4H-silicon carbide, complex formed by F incorporated on the C sublattice and vanadium incorporated on the Si sublattice, 4H polytype, charge -1, spin 3/2, on the hexagonal site of Si and the quasi-cubic site of C, about Cs symmetry, nucleus: Si with 4 C at 1.84 to 1.91 Å, 3.17 Å from the atom with the most spin, mean of 2 alike by hybrid DFT (HSE06) (remark: the isotropic part lacks core polarization) -> isotropic ²⁹Si hyperfine coupling a -8.82 MHz, axial ²⁹Si hyperfine coupling b (A∥ = a + 2b) -0.71 MHz